| formula | symmetry | system | functional | remark | result | measured |
|---|---|---|---|---|---|---|
| tetragonal BaSrCu2Se2F2 | P4mm, No. 99 | V_F center | r2SCAN with HSE06 band edges | - | transition level above valence band (+1/0) 1.65 eV; transition level below conduction band (+1/0) 0.88 eV | - |
| monoclinic strontium aluminum phosphide Sr3Al2P4 | C2/c, No. 15 | Si_Al center | HSE06 | further charges may be stable | transition level above valence band (+1/-1) 1.86 eV; transition level below conduction band (+1/-1) 0.11 eV | - |
| monoclinic AgGeSiP3 | Cm, No. 8 | Al_Ge center | r2SCAN with HSE06 band edges | Its formation energy is below zero at every Fermi level, so either the crystal takes up this defect in bulk, or a competing phase that would limit it isn't listed | transition level above valence band (0/-1) 0.04 eV; transition level below conduction band (0/-1) 0.27 eV | - |
| tetragonal lanthanum palladium oxide La2Pd2O5 | P42/m, No. 84 | O_i center | r2SCAN with HSE06 band edges | further charges may be stable | transition level above valence band (0/-1) 1.83 eV; transition level below conduction band (0/-1) 1.05 eV; transition level above valence band (-1/-2) 2.60 eV; transition level below conduction band (-1/-2) 0.27 eV | - |
| wadeite (K2ZrSi3O9) | - | V_K center | HSE06 | further charges may be stable | transition level above valence band (+1/0) 0.60 eV; transition level below conduction band (+1/0) 6.08 eV; transition level above valence band (0/-1) 0.61 eV; transition level below conduction band (0/-1) 6.07 eV | - |
| tetragonal BaGe2P2 | P42mc, No. 105 | V_Ba center, Wyckoff position 2a (0, 0, 0) | HSE06 | - | transition level above valence band (0/-1) 0.01 eV; transition level below conduction band (0/-1) 1.24 eV; transition level above valence band (-1/-2) 0.05 eV; transition level below conduction band (-1/-2) 1.20 eV | - |
| NaZnP | P4/nmm | Na on Zn's site | HSE06 | - | transition level above valence band (0/-1) 0.04 eV; transition level below conduction band (0/-1) 1.73 eV | - |
| sulvanite-type Cu3TaTe4 | - | F_Te center | r2SCAN+rVV10 with HSE06 band edges | further charges may be stable | transition level above valence band (+1/-1) 1.45 eV; transition level below conduction band (+1/-1) 0.27 eV | - |
| triclinic silver molybdenum oxide Ag6Mo10O33 | P-1, No. 2 | V_O center, Wyckoff 2i, at 0.11 0.67 0.02 in direct coordinates | HSE06 | further charges may be stable | transition level above valence band (+2/0) 2.10 eV; transition level below conduction band (+2/0) 1.02 eV | - |
| rocksalt CdS | - | F_S center | DD-RSH-CAM | - | transition level above valence band (+1/0) 1.57 eV; transition level below conduction band (+1/0) 0.00 eV | CdS (P63mc): defect level below the conduction band = 35.1 meV (for F, donor, S site) |
| monoclinic ZrO2 | P21/c | vacancy of O next to a vacancy of Zr | HSE06 | the host may rearrange around v_O–v_Zr(+1); the host may rearrange around v_O–v_Zr(0) | transition level above valence band (+1/0) 1.55 eV; transition level below conduction band (+1/0) 3.66 eV | - |
| rutile SnO2 | - | (Al_Sn + In_Sn) complex | PBE0 | - | transition level above valence band (0/-1) 1.18 eV; transition level above valence band (-1/-2) 1.82 eV | - |
| orthorhombic Al4CO4 | Cmc21, No. 36 | Mg_Al center, Wyckoff position 4a (0, 0.06, 0) | DD-RSH-CAM | further charges may be stable | transition level above valence band (+1/0) 0.93 eV; transition level below conduction band (+1/0) 5.79 eV; transition level above valence band (0/-1) 3.21 eV; transition level below conduction band (0/-1) 3.51 eV | - |
| quartz (SiO2) | P3221, No. 154 | (C_O + K_i) complex | HSE06 | C_O–K_i(+3) may not be converged; C_O–K_i(+2) may not be converged; the host may rearrange around C_O–K_i(+3) | transition level above valence band (+3/+2) 0.92 eV; transition level below conduction band (+3/+2) 6.86 eV | - |
| trigonal Ge3SiO8 | P3221, No. 154 | P_Si center | r2SCAN with HSE06 band edges | further charges may be stable | transition level above valence band (+1/0) 4.92 eV; transition level below conduction band (+1/0) 0.93 eV | - |
| orthorhombic yttrium silver selenide YAgSe2 | P212121, No. 19 | Y_Ag center | HSE06 | further charges may be stable | transition level above valence band (+2/+1) 1.68 eV; transition level below conduction band (+2/+1) 0.38 eV; transition level above valence band (+1/0) 2.00 eV; transition level below conduction band (+1/0) 0.06 eV | - |
| Sc6TeO12 | R-3 | N on O's site, site 18f at 0.03 0.19 0.88 | HSE06 | - | transition level above valence band (0/-1) 2.12 eV; transition level below conduction band (0/-1) 3.28 eV | - |
| wurtzite AlN | P63mc | Hf on Al's site next to Zr on Al's site | PBE0 | at or just beyond a band edge in HSE06 | transition level above valence band (-1/-2) 5.99 eV; transition level below conduction band (-1/-2) 0.34 eV | - |
| hexagonal GaN | - | (Ge_Ga + Sn_Ga) complex | HSE06 | at or just beyond a band edge in HSE06 | transition level above valence band (+2/0) 3.30 eV; transition level below conduction band (+2/0) -0.10 eV | - |
| monoclinic cesium terbium dysprosium sulfide Cs3Tb2DyS6 | C2/m, No. 12 | Tb_Cs center, 4g site at (0, 0.33, 0) | HSE06 | further charges may be stable; 4f levels left out | transition level above valence band (+2/+1) 2.58 eV; transition level below conduction band (+2/+1) 0.41 eV | - |
| cristobalite-like GeSe2 | I-42d | Se on Ge's site | r2SCAN+rVV10 with HSE06 band edges | - | transition level above valence band (+2/0) 0.45 eV; transition level below conduction band (+2/0) 1.92 eV; transition level above valence band (0/-1) 1.47 eV; transition level below conduction band (0/-1) 0.90 eV; transition level above valence band (-1/-2) 1.84 eV; transition level below conduction band (-1/-2) 0.53 eV | - |
| monoclinic Nd(SO4)(OH) | P21/c, No. 14 | Cl_O center, atomic position 4e: 0.24, 0.59, 0.04 | r2SCAN with HSE06 band edges | further charges may be stable; 4f levels left out | transition level above valence band (+1/-1) 4.50 eV; transition level below conduction band (+1/-1) 2.88 eV | - |
| K2Ge(IO3)6 | R-3 | Cl on O's site, site 18f at 0.05 0.57 0.36 | r2SCAN with HSE06 band edges | further charges may be stable | transition level above valence band (+1/-1) 2.88 eV; transition level below conduction band (+1/-1) 1.65 eV | - |
| orthorhombic CdSbS2Cl | Pnma, No. 62 | Cl_S center, Wyckoff position 4c at (0.24, 0.25, 0.33) | HSE06 | - | transition level above valence band (+1/-1) 2.06 eV; transition level below conduction band (+1/-1) 0.35 eV | - |